Task: estimate the r2SCAN result for UGe3 in Pm-3m.
Answer: elastic stiffness c44 76.21 GPa, ν (Hill average) 0.269, isotropic aggregate VP 4.402 km s⁻¹, speed of sound (shear waves, polycrystal) 2.474 km s⁻¹ and elastic Debye temperature θD 311.2 K

Task: estimate the vdW-DF-C09 result for Ir1 Li1 Nb1 Tl1 in F-43m (in the LiNbIrAl lattice).
Answer: elastic stiffness c44 122.9 GPa, ν (Hill average) 0.366, isotropic aggregate VP 5.193 km s⁻¹, speed of sound (shear waves, polycrystal) 2.390 km s⁻¹ and elastic Debye temperature θD 329.4 K

Q: What does PET-OMat-S (machine-learned potential) give for MgNiC2 in P4/nmm?
A: The elastic stiffness c44 is 27.37 GPa, the ν (Hill average) is 0.321, the isotropic aggregate VP is 7.005 km s⁻¹, the speed of sound (shear waves, polycrystal) is 3.595 km s⁻¹ and the elastic Debye temperature θD is 548.2 K.

Task: estimate the MEAM (force field) result for FeCo15Ni4 in P4/mmm.
Answer: elastic stiffness c44 116.9 GPa, ν (Hill average) 0.304, isotropic aggregate VP 6.177 km s⁻¹, speed of sound (shear waves, polycrystal) 3.275 km s⁻¹ and elastic Debye temperature θD 488.9 K

Task: estimate the SevenNet-l3i5 (machine-learned potential) result for Hf1 In2 Mg1 O6 in R-3 (in the MgLa2HfO6 lattice).
Answer: elastic stiffness c44 49.53 GPa, ν (Hill average) 0.273, isotropic aggregate VP 4.832 km s⁻¹, speed of sound (shear waves, polycrystal) 2.700 km s⁻¹ and elastic Debye temperature θD 377.5 K

Q: What does MACE-MPA-0 (machine-learned potential) give for Ag6 Nb1 P1 S8 in P-4m2?
A: The elastic stiffness c44 is 2.29 GPa and the ν (Hill average) is 0.369.

Task: estimate the MACE-MPA-0 (machine-learned potential) result for Lu1 Mg2 O6 Ta1 in R3.
Answer: elastic stiffness c44 84.41 GPa, ν (Hill average) 0.268, isotropic aggregate VP 6.085 km s⁻¹, speed of sound (shear waves, polycrystal) 3.424 km s⁻¹ and elastic Debye temperature θD 498.8 K

Q: What does MACE-MPA-0 (machine-learned potential) give for Al2 Mn1 Si1 in I4/mmm?
A: The elastic stiffness c44 is 77.91 GPa, the ν (Hill average) is 0.232, the isotropic aggregate VP is 6.840 km s⁻¹, the speed of sound (shear waves, polycrystal) is 4.041 km s⁻¹ and the elastic Debye temperature θD is 566.9 K.